DFT results

| crystal | space group | case | experiment | method | result |
|---|---|---|---|---|---|
| alpha-quartz SiO$_{2}$ | P3$_{2}$21, no. 154 | - | formation enthalpy -910.7 kJ/mol (alpha quartz, single crystal, 298.15 K) | PBEsol | formation energy -2.88 eV per atom |
| In$_{2}$Ga$_{3}$AsBi$_{4}$ | R3m, no. 160 | - | - | MACE-MPA-0 (machine-learned potential) | elastic constant C44 11.66 GPa; Poisson's ratio (Hill average) 0.350; longitudinal speed of sound in a polycrystal 2.918 km/s; transverse speed of sound in a polycrystal 1.403 km/s; elastic Debye temperature 145.6 K |
| PoCl | C2/m, no. 12 | +1.5% equibiaxial strain in (001) | - | HISS | calculated band gap 1.23 eV |
| CuAlS2 | P-4m2 | - | CuAlS2 (I-42d): band gap 3.4 eV | HSE06 | calculated smallest direct gap 2.808 eV |
| Mn2InGa | P4/mmm | on the lattice of Ti2InGa | - | PBEsol+DMFT | largest lasting moment of a d shell in the paramagnet 3.462 μB; largest instantaneous moment of a d shell 3.623 μB |
| gallium oxide (Ga$_{2}$O$_{3}$) | R3m, no. 160 | -1.5% biaxial strain parallel to (0001), zero out-of-plane strain | unstrained Ga2O3 (β, C2/m): smallest direct gap 4.9 eV (ARPES) | HSE06 | calculated smallest direct gap 4.056 eV |
| intermetallic TaCu$_{5}$ | P$\bar{6}$2m, no. 189 | - | - | HSE06 | calculated band gap 0.00 eV |
| hafnium germanide (HfGe) | Pnma, no. 62 | - | - | PBEsol | volume 17.8 Å³ per atom |